{"compound": "MgO", "space_group": "Fm-3m", "system": "Mg primary knock-on atom (PKA), bonded to 6 O, 184-atom cell at 0 K, kicked about 3° off [100], 3° from pointing at a bonded neighbour, on a line that passes 0.1 Å from the O atom 2.1 Å ahead, one trajectory after a recoil of 117 eV", "method": "RPBE on r2SCAN geometries", "remark": "not checked against measurements", "maximum potential energy along the trajectory relative to the perfect crystal [eV]": 69.40}
{"compound": "a-InGaZnO₄", "system": "In atom (bonded to 6 O at 2.12 to 2.28 Å), defect-free, quenched sample 5", "method": "r²SCAN", "remark": "such values missed their lab check, which had only other elements; a learned potential made the glass", "indium-115 quadrupolar coupling C_Q [MHz]": 145, "η (EFG)": 0.17}
{"compound": "amorphous Al₂O₃ surface with an OH density of 7.2 nm⁻²", "system": "reaction C6H6N* + H2O → aniline + OH* at a full inhibitor layer of aniline (bound by aniline + OH* → C6H6N* + H2O; 4.5 per nm²), 1.11 nm² cell, gas at 10 Pa", "method": "transition-state theory on optB88-vdW//r2SCAN+rVV10", "remark": "r2SCAN+rVV10 missed its lab check on layers' densities and losses; a higher saddle may lie on the way; one patch of a glass that a learned potential made; the loss may only thin the layer; the slab has a lower form", "log10(net TOF / s⁻¹) at 150 °C, without competing reactions": -3.3, "log10(net TOF / s⁻¹) at 250 °C, without competing reactions": -2.5, "log10(net TOF / s⁻¹) at 350 °C, without competing reactions": -2.0, "log10(net TOF / s⁻¹) at 450 °C, without competing reactions": -1.6}
{"compound": "an adlayer of SiH on Si-terminated MnP-type RhSi(011) (axes b < a < c)", "system": "1.58 nm² cell", "method": "rev-vdW-DF2", "electron work function at a surface coverage of 0.6 nm⁻² [eV]": 4.74, "average Bader charge per adsorbate at a coverage of 0.6 nm⁻² [e]": 0.41, "electron work function at a surface coverage of 2.5 nm⁻² [eV]": 4.65, "average Bader charge per adsorbate at a coverage of 2.5 nm⁻² [e]": 0.36, "electron work function at a surface coverage of 5.1 nm⁻² [eV]": 4.62, "average Bader charge per adsorbate at a coverage of 5.1 nm⁻² [e]": 0.31}
{"compound": "transition state of the gas-phase reaction Ru(dmbd)(CO)2 + Si(NH2)4 → RuH(NHSi(NH2)3)(dmbd)(CO)2", "system": "singlet path; second reactant: a molecular model of an amino group; surface modeled: silicon nitride; dmbd: 2,3-dimethylbutadiene", "method": "ωB97X-D3(BJ)", "breaking hydrogen–nitrogen bond distance [Å]": 1.63, "MBO of the breaking H–N bond": 0.21, "distance between the Ru and H atoms of the bond being made [Å]": 1.59, "Mayer bond order between the bond-forming Ru and H atoms": 0.63, "distance between the Ru and N atoms of the bond being made [Å]": 2.15, "Mayer bond order between the bond-forming Ru and N atoms": 0.56}
{"compound": "gas-phase dissociative ionization e⁻ + ZrMeCl3 → ZrMeCl2⁺ + Cl + 2 e⁻", "method": "ωB97M-V//ωB97X-D3(BJ)", "remark": "not checked against measurements", "0 K thermochemical limit for the reaction [eV]": 12.41}
{"compound": "non-crystalline In–Ga–Zn oxide with [In]:[Ga]:[Zn] = 2:2:1", "system": "O atom (bonded to 2 In and 1 Ga at 1.84 to 2.13 Å), defect-free, quenched sample 3", "method": "HSE06 on r2SCAN geometries", "remark": "such values missed their lab check; a learned potential made the glass", "nuclear quadrupole coupling constant C_Q of ¹⁷O [MHz]": 3.96}
{"compound": "monoanion [Sn(OH)₅(H₂O)]⁻ in water solution", "system": "octahedral, singlet", "method": "B3LYP-D4/C-PCM with no outer waters", "internuclear distance between the most positively charged H and the O bonded to it [Å]": 0.972, "vibrational ZPE [kJ/mol]": 230.0, "CN(Sn)": 6}
{"compound": "CH₃N(C)CCHN(CH₂)CH₂ adsorbed on Ni-terminated δ-Ni₂Si(100) (axes b < a < c)", "method": "r2SCAN+rVV10//rev-vdW-DF2", "remark": "the same calculation in rev-vdW-DF2 missed its lab check", "reaction energy to form it from the gases CH₄, NH₃ and H₂ [eV]": 9.05}
{"compound": "gaseous triethylphosphine (PEt3)", "system": "C atom (bonded to 2 H, C and P; one of 3 alike), isolated molecule", "method": "r2SCAN+rVV10", "C-H bond distance [Å]": 1.09, "d(C–C) [Å]": 1.53, "C-P bond distance [Å]": 1.85}
{"compound": "a free-standing (110) film of 6 cation layers cut from tetragonal (P42/nmc) HfO2", "system": "indexed on a 3.6 × 3.6 × 5.2 Å cell, at -1.5% biaxial strain, bare", "method": "PBEsol on r2SCAN+rVV10 geometries", "remark": "not checked against measurements", "ΔE_bulk of the parent crystal at the same strain vs. the strain-free m-phase (P21/c) [meV per cation]": 155.7}
{"compound": "bare Cu(111) surface", "system": "F atom (bonded to Mo; F-Mo 1.86 Å) of intact adsorbed MoF6, coverage 1.14 per nm²", "method": "RPBE ΔSCF on r2SCAN+rVV10 geometries", "remark": "not checked against measurements; a charge-transfer final state, so the main line may lie higher", "ΔE_B(F 1s) relative to Mo-bonded F in MoF₆ gas with the surface's pre-adsorption work function added [eV]": -5.17}
{"compound": "elementary step CH₃C(CH₂)OH* + * → CH₃C(CH)OH* + H* on Ru(0001)", "method": "harmonic transition-state theory on r2SCAN+rVV10//rev-vdW-DF2", "remark": "the same calculation in rev-vdW-DF2 missed its lab check on barriers", "base-10 logarithm of the forward reaction rate constant in s⁻¹ at 200 °C": 11.8, "base-10 logarithm of the forward reaction rate constant in s⁻¹ at 300 °C": 12.0, "base-10 logarithm of the forward reaction rate constant in s⁻¹ at 400 °C": 12.2, "log10 of the site-normalized backward rate constant in s⁻¹ at unit coverages, 300 °C": 7.1, "reactive sticking coefficient at 300 °C (log10)": 0.0}
{"compound": "In₂O₃ (cubic, Ia-3) with 6.25% Ta occupancy of the In sublattice (1.9×10²¹ cm⁻³)", "system": "periodic array of neutral dopants, site beside 6 O, at the undoped r2SCAN lattice, site symmetry 2, no spin-orbit coupling", "method": "HSE06 on r2SCAN geometries", "remark": "this method missed its lab check; another form is close in energy, and other methods may prefer it; the band is ill-defined at some k-points", "Fermi level position above the VBM [eV]": 4.677, "doping-induced increase in optical bandgap [eV]": 2.115}
{"compound": "antipolar Pbca HfO₂ co-doped with 12.5% Gd and 6.25% Ge on the cation sublattice and charge-compensated by 3.12% vacancies on the O sublattice", "system": "stress-free, one quasi-random Hf26Gd4Ge2O62 cell", "method": "r2SCAN+rVV10", "remark": "not checked against measurements; a more distorted form of the stress-free antipolar phase is lower", "pseudocubic short-axis length [Å]": 5.035, "length of the middle pseudocubic axis [Å]": 5.104, "longest pseudocubic lattice parameter [Å]": 5.234}
{"compound": "low quartz (SiO₂)", "system": "Te_O, in its lowest form at each charge", "method": "DD-r2SCAN", "remark": "not checked against measurements", "minimum principal component of the elastic dipole tensor for q = 0 (positive = expansive) [eV]": 6.3, "median of the three elastic dipole tensor eigenvalues for the defect with charge 0 (positive when the crystal tends to expand) [eV]": 10.6, "largest principal value of the elastic dipole tensor in charge state 0 (positive for lattice expansion) [eV]": 19.6}
{"compound": "Ta_Ru substitutional defect in amorphous Ru₃₇Ta₃₇N₂₆", "system": "mean over sites", "method": "RPBE on r2SCAN geometries", "remark": "not checked against measurements; a learned potential made the glass; some hops end in hardly any well; only 1 site gave a value; sites were chosen for an easy hop of the host's atom", "activation barrier for a jump into an adjacent vacant Ru site [eV]": 1.61, "difference in vacancy-mediated diffusion activation energy from Ru self-diffusion, taken as barrier difference less vacancy binding energy [eV]": -0.47}
{"compound": "slab model of the orthorhombic Pbcn Hf₀.₅Zr₀.₅O₂ (111) surface (free-standing, 5 cation layers)", "system": "indexed on a 4.9 × 5.7 × 5.2 Å cell, Hf and Zr in alternate planes, with 2 H2O taken up on each face per 48 Å² cell", "method": "r2SCAN+rVV10", "remark": "not checked against measurements; sensitive to the arrangement of H", "mean M–(μ_2-O) bond distance on the face with the lower vacuum energy level [Å]": 2.00, "average net charge from Bader partitioning for oxygen bonded to 2 cations at the surface with the lower vacuum energy level [e]": -1.29, "mean M–(μ_3-O) bond distance on the face with the lower vacuum energy level [Å]": 2.12, "average net charge from Bader partitioning for oxygen bonded to 3 cations at the surface with the lower vacuum energy level [e]": -1.35, "average bond length of OH bonded to 1 cation on the surface with the lower vacuum level [Å]": 2.02, "mean Bader charge on OH coordinated to 1 cation on the lower-vacuum-level side [e]": -0.67}
{"compound": "Ti adatom layer on TiN(100) terminated by both N and Ti atoms", "system": "1.07 nm² cell", "method": "r2SCAN+rVV10//rev-vdW-DF2", "remark": "not checked against measurements; lies above a mixture of thinner and denser layers in rev-vdW-DF2; may include the slab's own magnetism; the program warned about an electronic state", "E_form per adsorbate (mean, 7.5 nm⁻², μ_Ti = bulk Ti) [eV]": 0.45, "E_form per adsorbate (mean, 13.0 nm⁻², μ_Ti = bulk Ti) [eV]": 0.14}
{"compound": "amorphous In-Ga-Zn oxide (In:Ga:Zn = 1:3:6)", "system": "Zn atom (bonded to 4 O; to 3 O without the defect; 2.91 Å from the defect) at interstitial H (charge -1; as a hydroxyl; nearest metals Zn at 2.4 Å, Zn at 2.4 Å, In at 2.6 Å, Zn at 2.7 Å and Zn at 2.7 Å)", "method": "r²SCAN", "remark": "not checked against measurements; a learned potential made the glass; metals trap two of the electrons, and in HSE06 such forms are almost never as stable as charge +1; without the cell's charged background, about 0.2 eV higher per unit of positive charge; with the core hole its sign may differ", "Zn 1s binding energy shift without final-state effects, relative to the Zn average in the defect-free film [eV]": -0.25, "initial-state chemical shift of the Zn 1s XPS binding energy from the same atom's defect-free value [eV]": -0.96}
{"compound": "P substituting for one Al atom at a depth of 2.1 Å in Al/Ru-terminated RuAl(110)", "method": "r2SCAN+rVV10 on rescaled rev-vdW-DF2 geometries", "remark": "the same calculation in rev-vdW-DF2 missed its lab check on pure metals; the slab may have a lower magnetic state", "substitution energy of P for Al (P referenced to gas-phase PH₃ minus 3/2 H₂, Al to solid Al) [eV]": -0.30, "energy of the impurity at this site relative to the same kind of site 4.2 Å deep (negative means more stable here) [eV]": 0.01}
{"compound": "charge-compensated Sc-doped tetragonal HfO₂ (P42/nmc) with Sc on 6.25% of cation sites and vacancies on 1.56% of O sites", "system": "clamped to the polar phase's (001) plane at -2% biaxial strain, in its own lowest orientation, one quasi-random Hf30Sc2O63 cell", "method": "HSE06 on r2SCAN+rVV10 geometries", "remark": "not checked against measurements", "calculated energy band gap (counting any defect levels) [eV]": 5.81}
{"compound": "the gas-phase dissociative ionization e⁻ + SiBr(OMe) → SiBr + OCH3⁺ (rearranged) + 2 e⁻", "method": "B2GP-PLYP-D3(BJ)//ωB97X-D3(BJ)", "remark": "not checked against measurements", "0 K thermochemical limit for the reaction [eV]": 11.92}
{"compound": "gaseous Si2H6", "system": "name: disilane", "method": "ωB97X-D3(BJ)", "zero-point energy correction [eV]": 1.346, "lowest harmonic vibrational frequency [1/cm]": 139, "highest ν_harm [1/cm]": 2251}